Calculated properties

Calculations on Sc4As3P (space group Pm-3m) with LDA yield a G_VRH of 63.45 GPa, a Hill Young's modulus E_H of 157.5 GPa, a maximum zone-centre phonon frequency ω_max of the modelled cell of 287.0 cm⁻¹, an alloy formation enthalpy from the Fm-3m parent compounds ScAs and ScP of 8.095 meV/atom, a Poisson's ratio from the Hill-averaged bulk and shear moduli of 0.241 and an aggregate compressional wave velocity V_P of 6.226 km/s.
Calculations on Sr2CoMnO5 (space group P4/mmm) with r2SCAN yield a calculated energy band gap of 0.00 eV.
Calculations on the (11-20) facet of Pb2PF (space group R-3m) (thickness t = 4.2 Å) with LDA yield an ionisation energy of 4.33 eV.
With PBE, we obtain for the (100) facet of Ba2PdO3 (space group Immm) (thickness t = 7.7 Å) a workfunction of 1.98 eV.